DFT results

| compound | case | theory | remark | result |
|---|---|---|---|---|
| silicon (Si) | (Al(Si)–Zn(Si)) defect complex, charge 0, spin 1/2, about Cs symmetry, nucleus: Zn with 3 Si at 2.32 to 2.39 Å and 1 Al at 2.88 Å, part of the defect, 2.39 Å from the atom with the most spin | DFT-HSE06 | the cell is far too small for this state; the isotropic part lacks core polarization | a_iso(⁶⁷Zn) -16.9 MHz; ⁶⁷Zn dipolar hyperfine coupling T (A∥ = a_iso + 2T) 8.47 MHz |
| fluorine interstitial defect in amorphous In-Ga-Zn oxide of metal composition In:Ga:Zn = 1:3:6 | at a site where it rests at charge -1 as a fluoride ion, with F bonded to Ga at 1.95 Å, Zn at 2.02 Å, Fermi level at the conduction band minimum, against ½F2 | HISS | a learned potential made the glass; not checked against measurements; one site in one model | energy required to form the defect in charge state -1 -4.42 eV |